DFT results

α-cristobalite SiO2(101) surface with 4.9 single silanol groups per nm², surface O atom (bonded to Si, and to Mo of the adsorbate; 0.5 Å below the adsorbate-free surface's top heavy atom) beside the adsorbed product of the step O-Mo(NtBu)2(NMe2)* + H2O → O-Mo(NtBu)2(OH)* + HNMe2 (earlier: Mo(NtBu)2(NMe2)2 binds at O-H and loses NMe2 as HNMe2), coverage 0.61 per nm² | PBEsol ΔSCF on r2SCAN+rVV10 geometries (remark: its lab check passed, but had no case like this; the product may have lower forms) | BE(O 1s) relative to E_vac of the surface prior to adsorption (single-line experimental calibration) 536.92 eV | ΔBE(O 1s) vs. the substrate peak -1.02 eV